Calculated properties

α-quartz SiO2(0001) with 9.7 geminal silanols per nm², then modified (added HCl: 0.7 per nm²), recoil ejection of HCl from the surface, kick along the outward normal to the group HCl as a whole, which has no covalent bonds to the surface and whose Cl is outermost, 1.44 nm² cell at 0 K / DFT-r2SCAN / Cl-H bond length within the group (before the kick): 1.34 Å / H-O distance at its nearest contact with the surface (before the kick): 1.62 Å / pre-recoil total Bader charge of the fragment: -0.02 e / atoms-in-molecules (AIM) charge on the kicked Cl before the impulse: -0.48 e